single Al atom adsorbed on the Cu(111) surface at a biaxial tensile strain of 3% / r2SCAN+rVV10 (remark: not checked against measurements) / hopping diffusion barrier in the easiest direction: 0.041 eV